{"compound": "RuSi", "space_group": "Pm-3m", "system": "Cu at the Ru position", "method": "DFT (r2SCAN)", "remark": "not checked against measurements", "defect formation energy relative to the lowest-energy Cu site at the Ru-rich limit where a native defect becomes spontaneous [eV]": 1.02, "defect formation energy relative to the lowest-energy Cu site at the Si-rich limit where a native defect becomes spontaneous [eV]": 0.00, "E_f − E_f,min for Cu sites at mid-range chemical potentials [eV]": 0.28}
{"compound": "CoSi", "space_group": "P213", "system": "Cu at the Si position", "method": "DFT (r2SCAN)", "remark": "not checked against measurements; its electronic state is unsure", "defect formation energy relative to the lowest-energy Cu site at the Co-rich limit where a native defect becomes spontaneous [eV]": 0.00, "defect formation energy relative to the lowest-energy Cu site at the Si-rich limit where a native defect becomes spontaneous [eV]": 2.04, "E_f − E_f,min for Cu sites at mid-range chemical potentials [eV]": 0.36}
{"compound": "MoSi2", "space_group": "I4/mmm", "system": "Cu at the Mo position", "method": "DFT-PBEsol", "remark": "not checked against measurements", "defect formation energy relative to the lowest-energy Cu site at the Mo-rich limit where a native defect becomes spontaneous [eV]": 5.47, "defect formation energy relative to the lowest-energy Cu site at the Si-rich limit where a native defect becomes spontaneous [eV]": 0.00, "E_f − E_f,min for Cu sites at mid-range chemical potentials [eV]": 1.15}
{"compound": "ZrSi2", "space_group": "Cmcm", "system": "Cu at the Si position, 4c silicon site, first neighbor another silicon atom 2.39 Å away", "method": "DFT (r2SCAN)", "remark": "not checked against measurements", "defect formation energy relative to the lowest-energy Cu site at the Zr-rich limit where a native defect becomes spontaneous [eV]": 0.00, "defect formation energy relative to the lowest-energy Cu site at the Si-rich limit where a native defect becomes spontaneous [eV]": 0.69, "E_f − E_f,min for Cu sites at mid-range chemical potentials [eV]": 0.00}
{"compound": "Ni2Si", "space_group": "Pnma", "system": "Cu on Ni's site, the 4c Ni site whose nearest neighbor is Si at 2.32 Å", "method": "RPBE", "remark": "not checked against measurements", "defect formation energy relative to the lowest-energy Cu site at the Ni-rich limit where a native defect becomes spontaneous [eV]": 0.93, "defect formation energy relative to the lowest-energy Cu site at the Si-rich limit where a native defect becomes spontaneous [eV]": 0.00, "E_f − E_f,min for Cu sites at mid-range chemical potentials [eV]": 0.00}
{"compound": "Al3Ti", "space_group": "I4/mmm", "system": "Cu on Al's site, the 4d Al site, D022 structure", "method": "RPBE", "remark": "not checked against measurements", "defect formation energy relative to the lowest-energy Cu site at the Al-rich limit where a native defect becomes spontaneous [eV]": 0.97, "defect formation energy relative to the lowest-energy Cu site at the Ti-rich limit where a native defect becomes spontaneous [eV]": 0.00, "E_f − E_f,min for Cu sites at mid-range chemical potentials [eV]": 0.00}
{"compound": "TiSi", "space_group": "Pnma", "system": "Cu at the Si position", "method": "DFT-PBEsol", "remark": "not checked against measurements", "defect formation energy relative to the lowest-energy Cu site at the Ti-rich limit where a native defect becomes spontaneous [eV]": 0.00, "defect formation energy relative to the lowest-energy Cu site at the Si-rich limit where a native defect becomes spontaneous [eV]": 2.23, "E_f − E_f,min for Cu sites at mid-range chemical potentials [eV]": 0.00}
{"compound": "CoSi2", "space_group": "Fm-3m", "system": "Cu at the Si position", "method": "RPBE", "remark": "not checked against measurements", "defect formation energy relative to the lowest-energy Cu site at the Co-rich limit where a native defect becomes spontaneous [eV]": 0.54, "defect formation energy relative to the lowest-energy Cu site at the Si-rich limit where a native defect becomes spontaneous [eV]": 1.90, "E_f − E_f,min for Cu sites at mid-range chemical potentials [eV]": 1.22}